At the r2SCAN-D4//ωB97X-D3(BJ) level, the gas-phase dissociation FeO2 → FeO + O (remark: not checked against measurements; a ground state's spin is unsure) shows a bond dissociation energy at 0 K of 4.60 eV. According to CCSD(T)//ωB97X-D3(BJ), the dissociation of InCl₃(PH₃) into InCl₂(PH₃) and Cl in the gas phase (remark: not checked against measurements) has a bond dissociation energy at 0 K of 3.94 eV.